| Compound | Space group | System | Functional | Remark | Result |
|---|---|---|---|---|---|
| monoclinic Al$_8$Cu$_4$La | C2/m | - | r²SCAN | - | lattice constant a 10.25 Å; b-axis lattice constant 8.841 Å; c lattice constant 5.131 Å |
| triclinic AlPS$_3$Se | P1 | arsenic replacing sulfur (AsS) (site 2 of 3), sublattice concentration 1/18 | HSE06 | - | lattice constant a 5.672 Å; b-axis lattice constant 5.806 Å; c lattice constant 5.973 Å; avg. dopant–NN distance (2 neighbors) 2.382 Å; volume change per atom 0.745 % |
| stannite Cu2ZnSiTe4 | I-42m | Ta substituting for Cu, 1 in 10 | r²SCAN | - | lattice constant a 6.014 Å; c lattice constant 12.02 Å; avg. dopant–NN distance (4 neighbors) 2.663 Å; volume change per atom 2.295 % |
| pyrite-type GeN$_2$ | - | phosphorus replacing germanium (PGe), sublattice concentration 1/8 | r²SCAN | - | lattice constant a 4.688 Å; avg. dopant–NN distance (6 neighbors) 1.998 Å; volume change per atom 0.332 % |
| VCrMnGe | F-43m | - | r²SCAN | doubtful | lattice constant a 5.826 Å |
| rhombohedral Zn$_3$RuCa$_2$ | R$\bar{3}$m | lanthanum replacing calcium (LaCa), sublattice concentration 1/8 | GGA-PBEsol | - | lattice constant a 5.388 Å; c lattice constant 13.07 Å; avg. dopant–NN distance (16 neighbors) 3.204 Å; volume change per atom 0.616 % |
| tetragonal Au$_5$MgSr | I$\bar{4}$m2 | - | r²SCAN | - | lattice constant a 7.223 Å; c lattice constant 5.414 Å |
| cubic SnNb$_3$ | - | beryllium replacing tin (BeSn), sublattice concentration 1/8 | r²SCAN | - | lattice constant a 5.277 Å; avg. dopant–NN distance (12 neighbors) 2.832 Å; volume change per atom -1.567 % |